1. Cu3TiTe4 in P-43m, anion: Te: r2SCAN+rVV10 reaction energy for hydrolysis to H2Te -0.35 eV per H₂O
2. chalcopyrite CuAlTe2, anion: Te: HSE06+D3 reaction energy for hydrolysis to H2Te -0.70 eV per H₂O